First-principles data

Crystal & Space group & System & Functional & Remark & Result \\
\hline
MgZn$_3$O$_4$ & P3m1 & +1.6% uniaxial strain along [1-100] & LDA & - & hole mass (harmonic mean over directions) 0.658 m_e; energy relative to the unstrained cell 1.106 meV/atom; uniaxial stress, positive in tension 2.050 GPa \\
Mg$_2$Zn$_3$O$_5$ & R-3m & - & r2SCAN & - & hole mass (harmonic mean over directions) 1.246 m_e \\
K$_2$Na$_2$H$_4$SeS$_3$ & Cm & - & PBE & - & hole mass (harmonic mean over directions) 0.967 m_e \\
HfSiO4 & P2 & +1.5% shear strain between [001] and [010] & PBEsol & doubtful & hole mass (harmonic mean over directions) 2.215 m_e \\
Al$_3$PAs$_2$ & P3m1 & - & r2SCAN+rVV10 & - & hole mass (harmonic mean over directions) 0.299 m_e; shear modulus (Hill average) 46.70 GPa; Young's modulus (Hill average) 117.8 GPa; elastic constant C11 153.5 GPa; elastic constant C12 51.21 GPa \\
InGaS2 & P-3m1 & - & PBE & - & hole mass (harmonic mean over directions) 0.316 m_e \\
BaO & P4/nmm & on the lattice of PbO & PBE+D3(BJ) & doubtful & hole mass (harmonic mean over directions) 1.510 m_e \\
Ge4SnSiN8 & R3m & - & PBEsol & - & hole mass (harmonic mean over directions) 0.724 m_e \\
WMoTe$_4$ & P-3m1 & -0.8% biaxial strain in the (0001) plane & PBEsol & - & hole mass (harmonic mean over directions) 0.571 m_e \\
BePbSSe & P3m1 & - & PBEsol & - & hole mass (harmonic mean over directions) 0.424 m_e \\
SnS$_2$ & Fd-3m & +1.6% uniaxial strain along [111] & PBEsol & - & hole mass (harmonic mean over directions) 0.818 m_e; energy relative to the unstrained cell 1.406 meV/atom; uniaxial stress, positive in tension 1.278 GPa \\
Ga$_4$S$_2$SeTe & - & two-dimensional structure & PBEsol & - & hole mass (harmonic mean over directions) 0.212 m_e \\
alpha-Cr$_2$O$_3$ & - & +1% biaxial strain in the (11-20) plane & r2SCAN & doubtful & hole mass (harmonic mean over directions) 3.058 m_e \\
SrTi2GeO6 & P4/mmm & at 2 GPa & PBEsol & doubtful & hole mass (harmonic mean over directions) 1.262 m_e \\
CaPbHf$_2$O$_6$ & Amm2 & - & PBEsol & - & hole mass (harmonic mean over directions) 0.610 m_e \\
Bi$_2$Sb$_4$Se$_6$Te$_3$ & - & atomically thin sheet, +1.2% biaxial strain in its plane & GLLB-SC & - & hole mass (harmonic mean over directions) 1.014 m_e \\
YScAl$_2$N$_4$ & C2 & - & PBEsol & - & hole mass (harmonic mean over directions) 0.410 m_e; energy relative to the Pmm2 order with 46% unlike pairs 13.61 meV/atom \\
SnSiO$_4$ & F-43m & - & PBE & doubtful & hole mass (harmonic mean over directions) 2.118 m_e \\
InAl$_3$O$_6$ & Pm & - & mBJ & doubtful & hole mass (harmonic mean over directions) 3.158 m_e \\
Lu$_2$CdSe$_4$ & Fd-3m & +1.5% biaxial strain in the (110) plane, other dimensions held & PBE & - & hole mass (harmonic mean over directions) 0.279 m_e; energy relative to the unstrained cell 4.923 meV/atom; mean in-plane stress, positive in tension 1.723 GPa \\
SnGe2O6 & C2 & +2.4% biaxial strain in the (001) plane & TPSS & - & hole mass (harmonic mean over directions) 4.590 m_e; energy relative to the unstrained cell 1.893 meV/atom; mean in-plane stress, positive in tension 1.009 GPa \\
SrLaGaO$_4$ & I4mm & +1.5% biaxial strain in the (110) plane & WC & doubtful & hole mass (harmonic mean over directions) 1.287 m_e \\
SnAsBr & P3m1 & - & r2SCAN+rVV10 & doubtful & hole mass (harmonic mean over directions) 0.261 m_e \\
cubic In$_2$Ge$_2$O$_7$ & - & - & r2SCAN & - & hole mass (harmonic mean over directions) 1.872 m_e \\